Calculated properties

Ag$_{3}$Co in Cmmm, no. 65 by PBEsol => cell parameter a 2.917 Å, length of lattice vector b 4.560 Å, c-axis length 9.214 Å, calculated density 10.37 g cm⁻³, average nearest-neighbor distance ⟨d$_{NN}$⟩ 2.644 Å
VNbN$_{2}$ in Pmm2, no. 25 by PBE => cell parameter a 2.776 Å, length of lattice vector b 2.867 Å, c-axis length 4.940 Å, calculated density 7.258 g cm⁻³, average nearest-neighbor distance ⟨d$_{NN}$⟩ 2.136 Å
ZrMgO$_{3}$ in Cm, no. 8, biaxial ε$_{∥}$ = -3.6%, (001) plane by r²SCAN => cell parameter a 14.53 Å, length of lattice vector b 3.095 Å, c-axis length 7.906 Å, calculated density 4.698 g cm⁻³, average nearest-neighbor distance ⟨d$_{NN}$⟩ 2.006 Å, shortest Zr–neighbor distance in the first coordination shell 1.975 Å
Cd$_{3}$Pd in Pm-3m, no. 221 by PBEsol => cell parameter a 4.161 Å, calculated density 10.23 g cm⁻³, average nearest-neighbor distance ⟨d$_{NN}$⟩ 2.942 Å, shortest Pd–neighbor distance in the first coordination shell 2.942 Å, d$_{max}$ from Pd to its first coordination shell 2.942 Å